Crystal  Symmetry  System  Functional  Remark  Result
calcium nickel silicide (CaNiSi2)  #194  -  MACE-MPA-0 (machine-learned potential)  without LO-TO splitting  top zone-centre optical mode 326 cm-1
intermetallic Mg6RhIn2  #189  -  SCAN  -  mean density of states in a window of roughly ±0.2 eV centred on EF 0.322 states/eV per atom
BaMg2AgZn  I4mm  -  DFT-LDA  -  volume 24 Å³/atom
L12 CoPt3  -  sheared by +1.2% between the [110] and [001] axes  DFT (PBEsol)  without LO-TO splitting  top zone-centre optical mode 206 cm-1
Ge8PbSn3  #156  -  DFT (PBEsol)  -  E_form 0.1 eV atom⁻¹
calcium zinc oxide (Ca4ZnO5)  #79  -  HISS  -  effective mass of electrons 0.44 mₑ
strontium lead telluride (SrPb2Te3)  #164  -  SCAN+rVV10  -  volume 35 Å³/atom
Cd3ZnS3Te  P3m1  +3% biaxial strain in the (0001) plane  DFT-LDA  -  energy relative to the unstrained structure 12.53 meV per atom; mean in-plane normal stress in the tension-positive convention 2.581 GPa
SiSn  #199  -  rev-vdW-DF2  -  mean density of states in a window of roughly ±0.4 eV centred on EF 0.399 states/eV per atom
AsBaCa2P  #99  same cell size and shape as BaCa2PSb  r2SCAN meta-GGA  -  mean nearest-neighbor separation 2.906 Å; average As-site bond length (4 nearest neighbors) 3.091 Å
Mg2SSe2Zn  #156  same cell size and shape as Cd2ZnSSe2  TM  -  theoretical energy band gap 1.9 eV
Al4SeS3Cl4  P3m1  -  PET-OMAD-S+D3(BJ) (machine-learned potential)  -  elastic stiffness c44 6.12 GPa; maximum zone-centre phonon frequency ω_max of the modelled cell 568.8 cm-1; mixing enthalpy with respect to P3m1 AlSCl and P3m1 AlSeCl 1.758 meV per atom; νH 0.281